Crystal  Symmetry  Case  Method  Remark  Surface energy per unit area [J/m2]
(100) rutile-type RuO₂ surface  -  6.7 Å thick  DFT-LDA  doubtful: it includes the strain energy of another functional's geometry  2.04
Fe2CuAl3  P4/mmm  (110) surface, 6.1 Å film  DFT-LDA  doubtful: it includes the strain energy of another functional's geometry  2.34